- Ru solute at the fcc Ir Σ3 (112)[1-10] STGB, substituting for Ir, 1.38 solute atoms per nm²: r²SCAN (remark: the solute's site lies off the boundary plane) shortest Ru-Ir distance 2.65 Å, Bader charge of the Ru solute 0.37 e, expansion normal to the boundary, relative to the clean one -0.01 Å